Calculated properties

When a pair made of Sn at a substitutional site and B at a substitutional site in cubic diamond (C) (defect charge +1, point group C3v) is calculated with PBEsol at r2SCAN's lattice, the average distance between the defect B atom and 3 neighboring C atoms is 1.531 Å.